With r2SCAN+U, we obtain for Rb2KFeF6 (Fm-3m) a 4p-projected electron count per Rb site in the occupied bands of 6.0, a centre of gravity of the occupied Rb 4p states with respect to the top of the valence band of -8.16 eV, a 3p-projected electron count per K site in the occupied bands of 6.0, a centre of gravity of the occupied K 3p states with respect to the top of the valence band of -10.02 eV, a 3d-projected electron count per Fe site in the occupied bands of 5.5 and a centre of gravity of the occupied Fe 3d states with respect to the top of the valence band of -4.96 eV.

Calculations on HfNbAs (Pnma) with r2SCAN yield a Hf 5d partial density of states at the Fermi level per eV per Hf atom of 0.60, a Nb 4d partial density of states at the Fermi level per eV per Nb atom of 0.63, an As 4s partial density of states at the Fermi level per eV per As atom of 0.016 and an As 4p partial density of states at the Fermi level per eV per As atom of 0.087.